Computed values

compound	system	functional	remark	result
amorphous InGaZnO4	O atom (bonded to 1 In and 3 Zn; 3.54 Å from the defect) at interstitial H (charge -1; as a hydroxyl; nearest metals Zn at 2.3 Å, In at 2.4 Å, Zn at 2.4 Å, Zn at 2.5 Å and Zn at 2.8 Å)	HSE06 on r2SCAN geometries	such values missed their lab check; a learned potential made the glass; it may ionize in a larger cell; metals trap two of the electrons, and in HSE06 such forms are almost never as stable as charge +1; includes a lasting rearrangement of the glass	quadrupole coupling C_Q of ¹⁷O -2.97 MHz
amorphous ternary oxide containing indium and zinc in a mole ratio of 5 to 1	O atom (bonded to 3 In; 3.19 Å from the defect) at an O vacancy (charge +2; the missing O was bonded to 4 In; nearest metals In at 2.3 Å, In at 2.5 Å, In at 2.6 Å, In at 2.7 Å and Zn at 3.2 Å)	r²SCAN	such values missed their lab check; a learned potential made the glass	quadrupole coupling C_Q of ¹⁷O 6.21 MHz; field-gradient asymmetry η 0.62
amorphous indium gallium zinc oxide with an atomic ratio of In:Ga:Zn = 3:1:2	O atom (bonded to 1 In and 2 Zn; 3.84 Å from the defect) at interstitial H (charge -1; as a hydroxyl; nearest metals Zn at 2.2 Å, In at 2.5 Å, In at 2.7 Å, Ga at 3.3 Å and Ga at 3.3 Å)	LAK on r2SCAN geometries	such values missed their lab check; a learned potential made the glass; the structure isn't a minimum in HSE06; it may ionize in a larger cell; metals trap two of the electrons, and in HSE06 such forms are almost never as stable as charge +1; includes a lasting rearrangement of the glass	quadrupole coupling C_Q of ¹⁷O 2.23 MHz
amorphous indium gallium zinc oxide with an atomic ratio of In:Ga:Zn = 2:2:1	O atom (bonded to 1 In and 2 Ga at 1.84 to 2.14 Å), defect-free, quenched sample 4	HSE06 on r2SCAN geometries	such values missed their lab check; a learned potential made the glass	quadrupole coupling C_Q of ¹⁷O 5.72 MHz
amorphous ternary oxide containing indium and zinc in a mole ratio of 1 to 3	O atom (bonded to 1 In and 3 Zn; 3.42 Å from the defect) at interstitial H (charge +1; as a hydroxyl; nearest metals Zn at 2.4 Å, Zn at 2.4 Å, Zn at 2.5 Å, Zn at 2.9 Å and Zn at 2.9 Å)	r²SCAN	such values missed their lab check; a learned potential made the glass	quadrupole coupling C_Q of ¹⁷O 4.66 MHz; field-gradient asymmetry η 0.01
amorphous In-Ga-Zn oxide (In:Ga:Zn = 1:3:2)	O atom (bonded to 1 In and 2 Zn at 1.88 to 2.12 Å), defect-free, quenched sample 2	r²SCAN	such values missed their lab check; a learned potential made the glass	quadrupole coupling C_Q of ¹⁷O 6.01 MHz; field-gradient asymmetry η 0.45
amorphous ternary oxide containing indium and zinc in a mole ratio of 2 to 1	O atom (bonded to 2 In and 2 Zn; 3.54 Å from the defect) at interstitial H (charge -1; as a hydroxyl; nearest metals In at 2.6 Å, Zn at 2.7 Å, In at 2.7 Å, In at 2.7 Å and Zn at 2.8 Å)	LAK on r2SCAN geometries	such values missed their lab check; a learned potential made the glass; it may ionize in a larger cell; metals trap two of the electrons, and in HSE06 such forms are almost never as stable as charge +1; the sign means little, as η is near 1	quadrupole coupling C_Q of ¹⁷O 2.59 MHz
amorphous indium gallium zinc oxide with an atomic ratio of In:Ga:Zn = 1:4:1	O atom (bonded to 2 Ga and 1 Zn; 3.57 Å from the defect) at interstitial H (charge -1; as a hydroxyl; nearest metals Ga at 2.4 Å, Ga at 2.4 Å, Ga at 2.4 Å, Ga at 2.5 Å and Ga at 2.8 Å)	HSE06 on r2SCAN geometries	such values missed their lab check; a learned potential made the glass; it may ionize in a larger cell; metals trap two of the electrons, and in HSE06 such forms are almost never as stable as charge +1	quadrupole coupling C_Q of ¹⁷O 5.04 MHz